DFT results

Formula; Space group; System; Functional; Lattice constant a [Å]; Mean distance from the doped site to its 14 nearest neighbours [Å]; Change in volume per atom [%]
chromium; Pm-3n, no. 223; Lu_Cr defect (14-fold site), 3.12% Lu substitution; DFT (r2SCAN); 4.552; 2.726; 2.874